Computed values

bare amorphous InGaZnO4, O atom (bonded to C and Si, and to Ga of the surface) of intact adsorbed Si(OEt)4, coverage 0.86 per nm² by PBEsol ΔSCF on r2SCAN+rVV10 geometries (remark: not checked against measurements; one small patch, and a learned potential made the glass; at best metastable, as a reacted form is lower) → shift in oxygen 1s binding energy from that of oxygen bonded to carbon and silicon in tetraethoxysilane vapour -0.03 eV